First-principles data

Q: What does HSE06 give for Zn2TeS (P-4m2) (remark: doubtful: it includes the strain energy of another functional's geometry)?
A: The alloy formation enthalpy from the F$\bar{4}$3m parent compounds ZnS and ZnTe is 64.47 meV per atom.